In experiments on CsV3(H2O)2(B2P4O16(OH)4) (phase not stated), the density is 3.161 g/cm³ (monoclinic, X-ray density). r²SCAN+U gives monoclinic CsV₃[BP₂O₈(OH)₂]₂·2H₂O (space group C2/m) a density of 3.14 g/cm³.
r²SCAN gives cubic InRh₅S₈ (space group F4̄3m) a volume of 18.1 Å³/atom.
r²SCAN+rVV10 gives triclinic Rb₂SnTe₂S (space group P1̄) a mean Bader basin volume (Rb) of 30.8 Å³, a mean Bader basin volume (Sn) of 22.9 Å³, a mean Bader basin volume (Te) of 57.5 Å³ and a mean Bader basin volume (S) of 38.6 Å³.
r²SCAN+U gives monoclinic Ca₂Mn(AsO₄)₂·2H₂O (space group P2₁/c) an electron mass (at 11° from [101]) of 0.46 m_e, an electron mass (at 9° from [10−1]) of 0.48 m_e and an electron mass (along b) of 0.49 m_e.
r²SCAN gives La4Au2In5 (space group P2/m) a volume of 28.1 Å³/atom.
r²SCAN gives tetragonal Y₂FeIr₄Si₃ (space group P4̄m2) a nearest neighbours (Ir–Si) of 2.36 Å, a nearest neighbours (Fe–Ir) of 2.43 Å and a nearest neighbours (Y–Ir) of 3.12 Å.
r²SCAN predicts that tetragonal Sc₄MoSi₃ (space group I4/mcm) has a mean Bader charge (Sc) of 1.44 e, a mean Bader charge (Mo) of -0.23 e and a mean Bader charge (Si) of -1.84 e.
r²SCAN+rVV10 predicts that monoclinic RbNaCd₃S₄ (space group Cm) has a formation energy of -0.97 eV/atom.
r²SCAN+rVV10 shifted to the HSE06 gap predicts that RhF6 (space group Pnma) has a refractive index at 589 nm (along a) of 2.29, a refractive index at 589 nm (along b) of 2.25 and a refractive index at 589 nm (along c) of 2.28.
r²SCAN+U gives trigonal RbFeMo₂O₈ (space group P3̄) a bulk over shear modulus of 0.81, a longitudinal sound speed of 3.25 km/s, a transverse sound speed of 2.22 km/s, a mean sound speed of 2.41 km/s, a Debye temperature of 279 K and a minimum lattice thermal conductivity of 0.64 W/(m K).
r²SCAN gives tetragonal Ag₅ClF₄ (space group I4/m) a mean electron effective mass of 0.39 m_e.
r²SCAN+rVV10 gives rhombohedral Pt₃GaO₈ (space group R3̄m) a plasma frequency of 0.99 eV, a rms Fermi velocity of 1.00 ×10⁵ m/s, a resistivity times mean free path of 56.0 ×10⁻¹⁶ Ω m², a lowest plasma frequency of 0.55 eV, a highest plasma frequency of 1.15 eV and a resistivity times mean free path along best axis of 42.1 ×10⁻¹⁶ Ω m².
r²SCAN predicts that Ti5NbGa4 (space group P4/mmm) has a states at the Fermi level of 0.56 per eV per atom.
r²SCAN+U gives Sr2Cu(SeO3)2Cl2 (space group P21/c) a nearest neighbours (Se–O) of 1.67 Å, a nearest neighbours (Cu–O) of 1.99 Å, a nearest neighbours (Sr–O) of 2.54 Å and a nearest neighbours (Cu–Cl) of 2.72 Å.
HSE predicts that Sr2La4Mg2RuO12 (space group P4/nmm) has a calculated gap of one spin of 1.59 eV.
r²SCAN predicts that orthorhombic Zr₃Ti₄As₄ (space group Immm) has a formation energy of -1.01 eV/atom.
r²SCAN+rVV10 gives Zn3I2Cl4 (space group P-4m2) an electron mass (in the ab plane) of 0.36 m_e and an electron mass (along c) of 0.49 m_e.
r²SCAN gives OsSbTe (space group P21/c) an electron density of states mass of 1.4 m_e, an effective density of conduction states at 300 K of 4.1e+19 per cm³, a distance to the next conduction band of 0.58 eV, a hole mass of 1.3 m_e, a hole density of states mass of 2.4 m_e and an effective density of valence states at 300 K of 9.4e+19 per cm³.
r²SCAN predicts that La2RhGe3 (space group P6/mmm) (remark: metallic, and in good metals electrons carry most of the heat) has a bulk over shear modulus of 1.71, a longitudinal sound speed of 4.67 km/s, a transverse sound speed of 2.68 km/s, a mean sound speed of 2.97 km/s, a Debye temperature of 312 K and a minimum lattice thermal conductivity of 0.69 W/(m K).
r²SCAN gives tetragonal La₆Ge₃N₂ (space group I4/mmm) an elastic constant (C11) of 102 GPa, an elastic constant (C12) of 54.6 GPa, an elastic constant (C13) of 34.1 GPa, an elastic constant (C33) of 120 GPa, an elastic constant (C44) of 20.6 GPa and an elastic constant (C66) of 46.7 GPa.
r²SCAN gives orthorhombic ScZn₂Ga₃ (space group Cmmm) a bulk modulus of 85 GPa.
r²SCAN gives monoclinic Zn₂SiF₈ (space group C2/m) an elastic constant (C46) of 3.4 GPa.
r²SCAN predicts that orthorhombic NbAlB₃ (space group Cmcm) has an elastic constant (C44) of 205 GPa, an elastic constant (C55) of 151 GPa and an elastic constant (C66) of 133 GPa.
r²SCAN shifted to the HSE06 gap gives shandite Co₃InSnS₂ a refractive index at 589 nm (across c) of 3.29 and a refractive index at 589 nm (along c) of 3.50.
r²SCAN gives W5RuIr4 (space group P4/mmm) an electrons per atom (filled shells, W 5d) of 4.9, a band centre from the Fermi level (filled shells, W 5d) of -3.19 eV, an electrons per atom (filled shells, Ru 4d) of 7.2, a band centre from the Fermi level (filled shells, Ru 4d) of -2.75 eV, an electrons per atom (filled shells, Ir 5d) of 7.8 and a band centre from the Fermi level (filled shells, Ir 5d) of -3.72 eV.
r²SCAN predicts that tetragonal Sr₄InO₅ (space group I4) has an elastic constant (C16) of 4.5 GPa.
r²SCAN gives CoNi (space group C2/m) a resistivity times mean free path along worst axis of 7.63 ×10⁻¹⁶ Ω m² and a spin polarisation of current of 51 %.
r²SCAN+rVV10 gives Li2AgCuBr4 (space group Pmn21) an electron density of states mass of 0.33 m_e, an effective density of conduction states at 300 K of 4.7e+18 per cm³, a distance to the next conduction band of 1.38 eV, a hole mass of 5.1 m_e, a hole density of states mass of 5.2 m_e and an effective density of valence states at 300 K of 3e+20 per cm³.
r²SCAN gives the 119Sn Mössbauer spectrum of orthorhombic Li₆Eu₅Sn₉ (space group Cmcm) a mean isomer shift against CaSnO3 or SnO2 of 2.00 mm/s.
r²SCAN gives monoclinic CaCu(SeO₃)₂ (space group C2/c) a hole mass (along b) of 25 m_e.
r²SCAN+rVV10 predicts that tetragonal Rb₂HfBr₅F (space group I4mm) has an energy above hull of 38 meV/atom, a cohesive energy of 4.00 eV/atom, a density of 4.46 g/cm³ and a formation energy with spin-orbit coupling of -2.149 eV/atom.
r²SCAN gives trigonal Hf₂Rh₃In (space group P3̄m1) a volume of 16.9 Å³/atom.